{"compound": "Bi(SeO3)Cl", "space_group": "P212121", "method": "r2SCAN meta-GGA", "electronic dielectric constant": 4.08, "ε0 − ε∞": 16.5, "refractive index n": 2.02, "optical birefringence": 0.190, "sub-gap reflectivity R": 0.114, "electronic polarizability αe [Å³ per formula unit]": 13.7}
{"compound": "AuCsTe", "space_group": "#51", "system": "hole-type charge carriers", "method": "r²SCAN + spin-orbit coupling", "thermopower S with 1e+18 carriers/cm³ at 900 K [μV/K]": 648, "thermopower S with 1e+19 carriers/cm³ at 900 K [μV/K]": 453, "thermopower S with 1e+20 carriers/cm³ at 900 K [μV/K]": 262, "thermopower S with 1e+21 carriers/cm³ at 900 K [μV/K]": 105}